Calculated properties

1. TlBi2AsTe2 (space group P-3m1): r²SCAN+rVV10 elastic shear modulus 28 GPa, tensile modulus 69 GPa
2. monoclinic ZnCo2MnO4 (space group Pm): r²SCAN+U elastic shear modulus 33 GPa, tensile modulus 93 GPa
3. cubic AlV2O4: DFT (r2SCAN) elastic shear modulus 91 GPa, tensile modulus 239 GPa
4. cubic VN (space group P-43m), non-spin-polarized: DFT (r2SCAN) elastic shear modulus 80.3 GPa, tensile modulus 222 GPa [measured: VN (NaCl type, Fm-3m): shear modulus = 142 GPa; VN (cubic, Fm-3m): Young's modulus = 380 GPa (298 K)]